First-principles data

PBE+D3 run on ZnCuCl4 in P-4m2, -2.25% equibiaxial strain in (001) finished: density of states N(E) averaged over approximately E_F ± 0.2 eV = 0.401 states/eV per atom, spin polarisation near the Fermi level = -90.47 %, largest local spin magnetic moment μ_spin = 0.484 Bohr magnetons
PBE run on NiPt3Si4 in Pm, biaxially strained by +2% in the (001) plane, cell otherwise fixed finished: density of states N(E) averaged over approximately E_F ± 0.2 eV = 0.283 states/eV per atom, ⟨σ_∥⟩ (tension positive) = 6.900 GPa
rev-vdW-DF2 run on PbSi4CGe4 in R3m, at 2 GPa finished: density of states N(E) averaged over approximately E_F ± 0.2 eV = 0.235 states/eV per atom
PBEsol run on Ga4InAs2Sb3 in R3m, +2% equibiaxial strain in (0001) finished: density of states N(E) averaged over approximately E_F ± 0.2 eV = 0.036 states/eV per atom, E_strained − E_unstrained = 7.593 meV/atom, ⟨σ_∥⟩ (tension positive) = 2.228 GPa